{"compound": "aluminum nitride", "system": "substitutional gallium on the aluminum site next to substitutional zirconium on the aluminum site, charge 0, spin 1/2, about Cs symmetry, nucleus: N with 2 Al at 1.86 Å, 1 Ga at 1.92 Å and 1 Zr at 2.20 Å, 2.2 Å from the atom with the most spin", "method": "HSE06", "principal ¹⁴N hyperfine value (smallest in size) [MHz]": -0.61, "principal ¹⁴N hyperfine value (middle in size) [MHz]": -3.98, "principal ¹⁴N hyperfine value (largest in size) [MHz]": -4.19, "core-polarization part of the isotropic ¹⁴N hyperfine coupling [MHz]": -0.15}
{"compound": "gallium nitride", "system": "substitutional potassium on the gallium site, charge -1, spin 1/2, about Cs symmetry, nucleus: N with 3 Ga at 1.94 to 1.96 Å and 1 K at 2.33 Å, with the most spin", "method": "HSE06", "principal ¹⁴N hyperfine value (smallest in size) [MHz]": -7.55, "principal ¹⁴N hyperfine value (middle in size) [MHz]": -7.60, "principal ¹⁴N hyperfine value (largest in size) [MHz]": 111, "core-polarization part of the isotropic ¹⁴N hyperfine coupling [MHz]": -40.2}
{"compound": "ordered Hf₀.₅Zr₀.₅O₂", "space_group": "Pc", "system": "substitutional nitrogen on the oxygen site next to substitutional silicon on the hafnium site, polar orthorhombic phase, Hf and Zr in alternate (001) planes, charge 0, spin 1/2, on the O site with 2 Hf and 1 Zr at a mean 2.11 Å, about C1 symmetry, nucleus: N with 1 Si at 1.83 Å, 1 Hf at 2.25 Å and 1 Zr at 2.32 Å, part of the defect and with the most spin", "method": "HSE06", "remark": "this charge is never the stable one", "principal ¹⁴N hyperfine value (smallest in size) [MHz]": -12.5, "principal ¹⁴N hyperfine value (middle in size) [MHz]": -13.1, "principal ¹⁴N hyperfine value (largest in size) [MHz]": 103, "core-polarization part of the isotropic ¹⁴N hyperfine coupling [MHz]": -39.4}
{"compound": "gallium arsenide", "system": "substitutional nitrogen on the arsenic site next to substitutional oxygen on the arsenic site, charge 0, spin 1/2, about Cs symmetry, nucleus: N with 4 Ga at 2.03 to 2.07 Å, part of the defect, 2.07 Å from the atom with the most spin", "method": "HSE06", "remark": "this charge is never the stable one", "principal ¹⁴N hyperfine value (smallest in size) [MHz]": 32.2, "principal ¹⁴N hyperfine value (middle in size) [MHz]": 32.2, "principal ¹⁴N hyperfine value (largest in size) [MHz]": 43.4, "core-polarization part of the isotropic ¹⁴N hyperfine coupling [MHz]": -3.37}
{"compound": "boron nitride", "space_group": "F-43m", "system": "nitrogen-on-boron antisite defect, charge -1, spin 1/2, about Cs symmetry, nucleus: N with 4 B at 1.54 to 1.57 Å, 2.38 Å from the atom with the most spin, mean of 2 alike", "method": "HSE06", "principal ¹⁴N hyperfine value (smallest in size) [MHz]": 7.15, "principal ¹⁴N hyperfine value (middle in size) [MHz]": 7.17, "principal ¹⁴N hyperfine value (largest in size) [MHz]": 10.5, "core-polarization part of the isotropic ¹⁴N hyperfine coupling [MHz]": -0.81}